First-principles data

crystal; system; theory; remark; log₁₀ k (T = 200 °C, k in s⁻¹); log₁₀ k (T = 300 °C, k in s⁻¹); log₁₀ k (T = 400 °C, k in s⁻¹)
migration of atomic oxygen out toward the stepped (101̄5) face of ruthenium; O coverage 4.9 atoms/nm² (5 per cell), most weakly bound atom moving from its most stable subsurface site (depth ≤ 2.15 Å) to its most stable surface site, the rest staying adsorbed; RPBE + harmonic transition-state theory on rescaled rev-vdW-DF2 geometries and vibrations; not checked against measurements; 12.5; 12.6; 12.7